| crystal | space group | case | functional | remark | result |
|---|---|---|---|---|---|
| rhombohedral Ga₅Al₂As₆Sb | R3m | neutral Sb self-interstitial, 42-atom cell | HSE | doubtful | total spin magnetic moment of the cell 0.000 μ_B; largest single-site spin moment (m_max) 0.000 μ_B |
| monoclinic ordered In₀.₇₅Al₀.₂₅N | Pm | neutral In vacancy (site 6 of 6), 32-atom cell | r2SCAN+D3(BJ) | - | total spin magnetic moment of the cell 3 μ_B; largest single-site spin moment (m_max) 0.705 μ_B |
| tetragonal MnFeSi₄ | P4/mmm | substitutional Pb on the Si site (next to 4 Mn and 1 Si), 1 in 36 | MS0 | doubtful | total spin magnetic moment of the cell 8.025 μ_B |
| trigonal Ba₃FeSn₂O₉ | P3̄m1 | substitutional Ca on the Ba site (site 2 of 2), 1 in 9 | HISS | - | total spin magnetic moment of the cell 12 μ_B; largest single-site spin moment (m_max) 3.881 μ_B |
| orthorhombic LiMnO₂ | Fddd | substitutional Ag on the Li site, 1 in 8 | optPBE-vdW | - | total spin magnetic moment of the cell 0.001 μ_B; largest single-site spin moment (m_max) 3.476 μ_B |
| rhombohedral Cs₅AuAs₂ | R3̄m | substitutional Ni on the Au site, 1 in 4 | r²SCAN | - | total spin magnetic moment of the cell 1 μ_B; largest single-site spin moment (m_max) 0.763 μ_B |
| trigonal Mg₃Zn₃Se₄Te₂ | P3m1 | substitutional As on the Te site (site 1 of 2), 1 in 6 | r2SCAN+D4 | doubtful: the moment doesn't fit the electron count, so bands are partly filled on this k-mesh | total spin magnetic moment of the cell 0.555 μ_B; largest single-site spin moment (m_max) 0.079 μ_B |
| chalcopyrite AgAlSe₂ | - | substitutional Sb on the Se site, 1 in 16 | r2SCAN+D4 | - | total spin magnetic moment of the cell 1 μ_B; largest single-site spin moment (m_max) 0.261 μ_B |
| Ra2ZrO4 | I4/mmm | neutral Zr vacancy, 35-atom cell | r²SCAN | - | total spin magnetic moment of the cell 4 μ_B; largest single-site spin moment (m_max) 0.816 μ_B |
| MgGd3O | R-3m | Ca substituting for Mg, 1 in 6 | HSE | doubtful: the result may have an error that comes from the set-up or the analysis | total spin magnetic moment of the cell 1.462 μ_B |
| ZnGa2SnN4 | Pmm2 | V substituting for Sn, 1 in 4 | GGA-PBEsol | - | total spin magnetic moment of the cell 0.969 μ_B; largest single-site spin moment (m_max) 0.728 μ_B |
| scheelite-type CaMoO₄ | - | substitutional Lu on the Ca site, 1 in 8 | HSE | - | total spin magnetic moment of the cell 1 μ_B |
| cubic BaSnO3 | Pm-3m | Mo substituting for Sn, 1 in 7 | r2SCAN+rVV10 | - | total spin magnetic moment of the cell 1.926 μ_B |
| MgAl2O4 | I41/amd | Ag substituting for Al, 1 in 8 | r²SCAN | - | total spin magnetic moment of the cell 1.999 μ_B; largest single-site spin moment (m_max) 0.735 μ_B |
| BaCo2F6 | P-31m | Mn substituting for Co, 1 in 6 | PBEsol+SOC | - | total spin magnetic moment of the cell 19.98 μ_B; largest single-site spin moment (m_max) 4.546 μ_B; maximum absolute local orbital moment 0.158 μ_B |
| gamma-K₂CO₃ | - | neutral K vacancy (12-fold site), 24-atom cell | PBEsol+D3 | - | total spin magnetic moment of the cell 1 μ_B; largest single-site spin moment (m_max) 0.131 μ_B |
| Sr2AlNbO6 | Fm-3m | In substituting for Sr, 1 in 8 | rMS-RPBEl | - | total spin magnetic moment of the cell 0.999 μ_B; largest single-site spin moment (m_max) 0.509 μ_B |
| NaBaIrH6 | F-43m | Mn substituting for Ir, 1 in 4 | vdW-DF-C09 | - | total spin magnetic moment of the cell 2 μ_B; largest single-site spin moment (m_max) 1.892 μ_B |
| hexagonal BaAl₂O₄ | P6₃22 | substitutional As on the O site (5-fold site), 12.5% As | r2SCAN+D4 | - | total spin magnetic moment of the cell 1 μ_B; largest single-site spin moment (m_max) 0.460 μ_B |
| tetragonal Ta₄Mn₅Al | P4/mmm | neutral Al vacancy, 40-atom cell | r2SCAN+rVV10 | doubtful | total spin magnetic moment of the cell 18.32 μ_B |
| alpha-KB₃H₈ | - | substitutional Zn on the B site (4-fold site), 8.33% Zn | r²SCAN | - | total spin magnetic moment of the cell 0.999 μ_B; largest single-site spin moment (m_max) 0.191 μ_B |
| trigonal ScGaAlN₃ | P3m1 | substitutional Ti on the Sc site, 1 in 4 | r²SCAN | doubtful: the moment doesn't fit the electron count, so bands are partly filled on this k-mesh | total spin magnetic moment of the cell 0.838 μ_B; largest single-site spin moment (m_max) 0.497 μ_B |
| cubic LiCl | F4̄3m | substitutional Zn on the Li site, 1 in 27 | r2SCAN+rVV10 | - | total spin magnetic moment of the cell 1 μ_B; largest single-site spin moment (m_max) 0.400 μ_B |
| cubic SiC₂N₄ | Pn3̄m | substitutional Co on the C site, 1 in 16 | r²SCAN | - | total spin magnetic moment of the cell 1 μ_B; largest single-site spin moment (m_max) 0.882 μ_B |
| rhombohedral Ga₃Al₄P₆As | R3m | neutral Al vacancy (site 4 of 4), 42-atom cell | r²SCAN | doubtful: the moment doesn't fit the electron count, so bands are partly filled on this k-mesh | total spin magnetic moment of the cell 2.75 μ_B; largest single-site spin moment (m_max) 0.393 μ_B |
| orthorhombic TiBr₂I | Ama2 | neutral Ti on the I site, 32-atom cell | optB88-vdW | doubtful | total spin magnetic moment of the cell 3.008 μ_B |
| SrSi2-type BaSi₂ | - | substitutional Be on the Si site, 12.5% Be | MS0 | - | total spin magnetic moment of the cell 0.001 μ_B; largest single-site spin moment (m_max) 0.000 μ_B |
| zircon LuVO₄ | - | substitutional P on the O site, 12.5% P | GGA-PBEsol | - | total spin magnetic moment of the cell 1 μ_B; largest single-site spin moment (m_max) 0.351 μ_B |
| pyrite-type GeN₂ | Pa3̄ | substitutional Mg on the Ge site, 25% Mg | AM05 | doubtful | total spin magnetic moment of the cell 0.355 μ_B; largest single-site spin moment (m_max) 0.034 μ_B |
| orthorhombic MgO | Ibam | substitutional As on the O site (site 2 of 3), 1 in 24 | r²SCAN | - | total spin magnetic moment of the cell 1 μ_B; largest single-site spin moment (m_max) 0.378 μ_B |
| monoclinic MnSb₄Se₇ | C2/m | substitutional S on the Se site (next to 1 Mn and 3 Sb), 1 in 21 | PBEsol+SOC | not the ground state | total spin magnetic moment of the cell 14.98 μ_B; largest single-site spin moment (m_max) 4.169 μ_B; maximum absolute local orbital moment 0.015 μ_B |
| monoclinic Y₂C₃N₆ | C2/m | substitutional Sm on the Y site, 1 in 6 | GGA-PBEsol | - | total spin magnetic moment of the cell 5 μ_B; largest single-site spin moment (m_max) 5.048 μ_B |